Simulation summary

Formula & Symmetry & System & Method & Remark & Lowest principal value of the elastic dipole (positive if it expands the crystal) (charge -1, Fermi level at the valence band top) [eV] & Middle principal value of the elastic dipole (positive if it expands the crystal) (charge -1, Fermi level at the valence band top) [eV] & Highest principal value of the elastic dipole (positive if it expands the crystal) (charge -1, Fermi level at the valence band top) [eV] \\
\hline
alpha-aluminum(III) oxide & No. 167 & Mg-for-Al substitution complexed with a Hf-for-Al substitution, energetically preferred configuration in each charge state & HSEsol & the supercell may bias an open shell's anisotropy; not checked against measurements & 12.6 & 33.2 & 33.2 \\